Calculated properties

[r²SCAN+rVV10] ScY3O4Br4 (Amm2): energy of formation = -3.21 eV/atom